Computed values

Task: estimate the optB88-vdW//rev-vdW-DF2 result for H2_ad on the CoAl(110) facet terminated by both Al and Co and already bearing H adatoms at an areal density of 6.6 nm⁻² (simulation cell of 0.91 nm² in the surface plane) (remark: the same calculation in rev-vdW-DF2 missed its lab check on clean surfaces; a stray imaginary mode, so a lower structure may lie near; an adsorbed state may be short-lived; only a state on top of the layer, and a chemisorbed one may have been missed).
Answer: adsorption energy (negative values indicate binding) -0.06 eV

Task: estimate the RPBE//rev-vdW-DF2 result for SiH3N(CH3)2 adsorbed on Si-terminated CoSi2(111) precovered with 9.0 Cl per nm² (simulation cell of 1.12 nm² in the surface plane) (remark: the same calculation in rev-vdW-DF2 missed its lab check on clean surfaces; the surface itself rearranges; may include a further rebuilding of the surface).
Answer: adsorption energy (negative values indicate binding) 0.14 eV

Task: estimate the RPBE//rev-vdW-DF2 result for SiH4 adsorbed on Si-terminated NiSi2(111) precovered with 7.8 Cl per nm² (1.15 nm² cell) (remark: the same calculation in rev-vdW-DF2 missed its lab check on clean surfaces).
Answer: adsorption energy (negative values indicate binding) 0.06 eV and change in adsorption energy relative to the clean surface (positive = weaker binding) -0.04 eV

Task: estimate the r2SCAN+rVV10//rev-vdW-DF2 result for N2O adsorbed on Rh(111) precovered with 3.0 CH2CHCH2 per nm² (1.01 nm² cell) (remark: the same calculation in rev-vdW-DF2 missed its lab check on clean surfaces; the slab's lower magnetic state isn't used).
Answer: adsorption energy (negative values indicate binding) -0.94 eV and change in adsorption energy relative to the clean surface (positive = weaker binding) -0.15 eV

Task: estimate the rev-vdW-DF2//r2SCAN+rVV10 result for MoCl5 adsorption on Ge(100)-2×1 with a single Cl on each atom of every dimer (non-dissociative adsorption, θ = 0.78 nm⁻²) (remark: not checked against measurements).
Answer: E_ads (negative for stable adsorption) -0.34 eV

Task: estimate the ωB97M-V//r2SCAN+rVV10 result for Pt(MeCp)Me3 adsorbed on hydroxylated monoclinic HfO2(001), with 7.6 bridging OH per nm² (non-dissociative adsorption, θ = 0.95 nm⁻²) (remark: not checked against measurements).
Answer: E_ads (negative for stable adsorption) -0.94 eV

Task: estimate the RPBE-D3//r2SCAN+rVV10 result for Zr(NEtMe)4 adsorbed on hydroxylated bixbyite Y2O3(111), with 3.1 bridging OH per nm² (non-dissociative adsorption, θ = 0.52 nm⁻²) (remark: not checked against measurements).
Answer: E_ads (negative for stable adsorption) -1.77 eV

Task: estimate the r2SCAN+rVV10 result for AsH3 adsorbed on the clean GaN(10-10) surface (non-dissociative adsorption, θ = 1.01 nm⁻²) (remark: not checked against measurements).
Answer: E_ads (negative for stable adsorption) -0.88 eV

Q: What does r2SCAN+rVV10//rev-vdW-DF2 give for Al(CH3)3 adsorbed on Ru(0001) precovered with 5.9 Cl per nm² (1.02 nm² cell) (remark: the same calculation in rev-vdW-DF2 missed its lab check on clean surfaces)?
A: The adsorption energy (negative values indicate binding) is -1.48 eV.

Task: estimate the RPBE//rev-vdW-DF2 result for Ni(CH2CHCH2)2 on δ-Ni2Si(100) in the b < a < c setting, Ni-terminated, precovered with CH2CHCH2 (2.9 nm⁻²) (simulation cell of 1.05 nm² in the surface plane) (remark: the same calculation in rev-vdW-DF2 missed its lab check on clean surfaces).
Answer: adsorption energy (negative values indicate binding) 1.34 eV and change in adsorption energy relative to the clean surface (positive = weaker binding) 2.71 eV

Task: estimate the r2SCAN+rVV10 result for AsH3 adsorbed on the clean In0.5Ga0.5As(110) surface (non-dissociative adsorption, θ = 0.69 nm⁻²) (remark: this method missed its lab check; the alloy is an ordered stand-in).
Answer: E_ads (negative for stable adsorption) -0.64 eV

Task: estimate the optB88-vdW//rev-vdW-DF2 result for AlH2(Me-amd) adsorbed on Al/Cu-terminated θ-CuAl2(101) (Me-amd: N,N'-dimethylacetamidinate) (remark: the same calculation in rev-vdW-DF2 missed its lab check).
Answer: adsorption energy (negative values indicate binding) -1.62 eV and E_form using solid Al and CH4, NH3 and H2 gases as references 2.21 eV